formula  case  functional  remark  result
a-In-Zn-O (cation ratio In:Zn = 2:1)  In atom (bonded to 5 O and 1 H; to 5 O without the defect; 2.06 Å from the defect) at interstitial H (charge -1; as H on metal; nearest metals In at 2.0 Å, In at 2.1 Å, In at 2.8 Å, In at 3.0 Å and Zn at 3.0 Å)  r2SCAN  not checked against measurements; a learned potential made the glass; usually not the lowest form at this charge; includes a lasting rearrangement of the glass; without the cell's charged background, about 0.2 eV higher per unit of positive charge; with the core hole its sign may differ  ΔE_B(In 1s, initial state) with respect to the pristine-film In average 0.45 eV; initial-state indium 1s core-electron binding energy minus that of the same atom without the defect 0.35 eV
amorphous indium gallium zinc oxide with an atomic ratio of In:Ga:Zn = 1:1:4  In atom (bonded to 5 O; 3.75 Å from the defect) at an O vacancy with one H 4.2 Å away (charge -1; as H on metal; the missing O was bonded to 4 Zn; the metals nearest to the vacant site are Zn at 1.5 Å, Zn at 1.7 Å, In at 2.1 Å, Zn at 2.7 Å and Zn at 3.3 Å)  r2SCAN  not checked against measurements; a learned potential made the glass; it may ionize in a larger cell; metals trap two of the electrons, and in HSE06 such forms are almost never as stable as charge +1; without the cell's charged background, about 0.2 eV higher per unit of positive charge; with the core hole its sign may differ  ΔE_B(In 1s, initial state) with respect to the pristine-film In average -0.06 eV; initial-state indium 1s core-electron binding energy minus that of the same atom without the defect -0.20 eV
amorphous InGaZnO4  In atom (bonded to 6 O; 3.96 Å from the defect) at an O vacancy with one H 4.0 Å away (charge -1; as H on metal; the missing O was bonded to 1 In, 1 Ga and 1 Zn; the metals nearest to the vacant site are Ga at 1.4 Å, In at 1.7 Å, Zn at 2.2 Å, Zn at 3.3 Å and In at 3.5 Å)  r2SCAN  not checked against measurements; a learned potential made the glass; metals trap two of the electrons, and in HSE06 such forms are almost never as stable as charge +1; without the cell's charged background, about 0.2 eV higher per unit of positive charge; with the core hole its sign may differ  ΔE_B(In 1s, initial state) with respect to the pristine-film In average -0.11 eV; initial-state indium 1s core-electron binding energy minus that of the same atom without the defect -0.01 eV
a-In-Ga-O (cation ratio In:Ga = 2:1)  In atom (bonded to 6 O; 3.77 Å from the defect) at an O vacancy (charge 0; the missing O was bonded to 2 In and 1 Ga; nearest metals Ga at 1.6 Å, In at 2.0 Å, In at 2.6 Å, In at 3.1 Å and In at 3.4 Å)  r2SCAN  not checked against measurements; a learned potential made the glass; with the core hole its sign may differ  ΔE_B(In 1s, initial state) with respect to the pristine-film In average -0.14 eV; initial-state indium 1s core-electron binding energy minus that of the same atom without the defect 0.02 eV
a-In-Zn-O (cation ratio In:Zn = 1:1)  In atom (bonded to 6 O; 3.71 Å from the defect) at interstitial H (charge -1; as H on metal; nearest metals Zn at 1.7 Å, In at 1.9 Å, Zn at 2.9 Å, Zn at 3.3 Å and Zn at 3.4 Å)  r2SCAN  not checked against measurements; a learned potential made the glass; usually not the lowest form at this charge; includes a lasting rearrangement of the glass; without the cell's charged background, about 0.2 eV higher per unit of positive charge; with the core hole its sign may differ  ΔE_B(In 1s, initial state) with respect to the pristine-film In average -0.01 eV; initial-state indium 1s core-electron binding energy minus that of the same atom without the defect 0.19 eV
a-In-Ga-O (cation ratio In:Ga = 1:5)  In atom (neighbours O at 2.03, 2.13, 2.21, 2.24, 2.36 and 2.43 Å; nearest metal Ga at 3.07 Å), melt-quench model no. 8, without defects  r2SCAN  not checked against measurements; a learned potential made the glass  ΔE_B(In 1s, initial state) with respect to the pristine-film In average 0.32 eV
amorphous indium gallium zinc oxide with an atomic ratio of In:Ga:Zn = 2:1:1  In atom (bonded to 6 O; 3.80 Å from the defect) at an O vacancy with one H 2.3 Å away (charge -1; as H on metal; the missing O was bonded to 1 In and 2 Ga; the metals nearest to the vacant site are Ga at 1.7 Å, In at 1.7 Å, Ga at 2.2 Å, Zn at 3.2 Å and In at 3.2 Å)  r2SCAN  not checked against measurements; a learned potential made the glass; it may ionize in a larger cell; metals trap two of the electrons, and in HSE06 such forms are almost never as stable as charge +1; without the cell's charged background, about 0.2 eV higher per unit of positive charge; with the core hole its sign may differ  ΔE_B(In 1s, initial state) with respect to the pristine-film In average -0.04 eV; initial-state indium 1s core-electron binding energy minus that of the same atom without the defect 0.07 eV
a-In-Ga-O (cation ratio In:Ga = 3:1)  In atom (bonded to 6 O; 3.62 Å from the defect) at interstitial H (charge +1; as a hydroxyl; nearest metals In at 2.5 Å, In at 2.7 Å, In at 2.9 Å, In at 3.0 Å and In at 3.1 Å)  r2SCAN  not checked against measurements; a learned potential made the glass; without the cell's charged background, about 0.2 eV higher per unit of positive charge; with the core hole its sign may differ  ΔE_B(In 1s, initial state) with respect to the pristine-film In average 0.11 eV; initial-state indium 1s core-electron binding energy minus that of the same atom without the defect 0.06 eV
amorphous In-Ga-Zn oxide (In:Ga:Zn = 5:1:3)  In atom (bonded to 5 O; to 4 O without the defect; 3.64 Å from the defect) at an O vacancy holding one H (charge +1; as H on metal; the missing O was bonded to 4 In; nearest metals In at 2.0 Å, In at 2.0 Å, In at 2.3 Å, In at 3.6 Å and In at 3.6 Å)  r2SCAN  not checked against measurements; a learned potential made the glass; without the cell's charged background, about 0.2 eV higher per unit of positive charge; with the core hole its sign may differ  ΔE_B(In 1s, initial state) with respect to the pristine-film In average -0.19 eV; initial-state indium 1s core-electron binding energy minus that of the same atom without the defect -0.28 eV
amorphous In-Zn oxide (In:Zn = 5:1)  In atom (neighbours O at 2.10, 2.16, 2.17, 2.19 and 2.63 Å; H at 1.77 Å; nearest metal Zn at 3.24 Å; 1.77 Å from the defect) at interstitial H (charge -1; as H on metal; nearest metals In at 1.8 Å, Zn at 1.9 Å, In at 2.8 Å, Zn at 2.9 Å and In at 2.9 Å)  r2SCAN  not checked against measurements; a learned potential made the glass; usually not the lowest form at this charge; without the cell's charged background, about 0.2 eV higher per unit of positive charge; with the core hole its sign may differ  ΔE_B(In 1s, initial state) with respect to the pristine-film In average -0.14 eV; initial-state indium 1s core-electron binding energy minus that of the same atom without the defect -0.10 eV
amorphous indium gallium zinc oxide with an atomic ratio of In:Ga:Zn = 10:1:1  In atom (with a share of the trapped electrons; neighbours O at 2.13, 2.14, 2.15 and 2.33 Å; nearest metal In at 2.74 Å; 4.39 Å from the defect) at interstitial H (charge -1; as a hydroxyl; nearest metals Ga at 2.4 Å, In at 2.6 Å, In at 2.7 Å, In at 2.7 Å and In at 3.2 Å)  r2SCAN  not checked against measurements; a learned potential made the glass; metals trap two of the electrons, and in HSE06 such forms are almost never as stable as charge +1; includes a lasting rearrangement of the glass; without the cell's charged background, about 0.2 eV higher per unit of positive charge; with the core hole its sign may differ  ΔE_B(In 1s, initial state) with respect to the pristine-film In average 0.23 eV; initial-state indium 1s core-electron binding energy minus that of the same atom without the defect 0.25 eV
In2O3 (amorphous)  In atom (bonded to 6 O; 2.64 Å from the defect) at interstitial H (charge -1; as a hydroxyl; nearest metals In at 2.5 Å, In at 2.6 Å, In at 2.6 Å, In at 2.7 Å and In at 3.0 Å)  r2SCAN  not checked against measurements; a learned potential made the glass; it may ionize in a larger cell; metals trap two of the electrons, and in HSE06 such forms are almost never as stable as charge +1; includes a lasting rearrangement of the glass; without the cell's charged background, about 0.2 eV higher per unit of positive charge; with the core hole its sign may differ  ΔE_B(In 1s, initial state) with respect to the pristine-film In average 0.06 eV; initial-state indium 1s core-electron binding energy minus that of the same atom without the defect 0.28 eV